Simulation summary

* MgO [P4_2/mnm, No. 136], -1.5% uniaxial deformation along [110]: BLYP+D3 calculated smallest direct gap 3.474 eV; vs experiment: unstrained MgO (Fm-3m): band gap = 7.8 eV (direct)
* AlNaMg2Te4 [I-42m, No. 121], lattice fixed to that of Mg2AgAlTe4: HSE06 calculated smallest direct gap 3.401 eV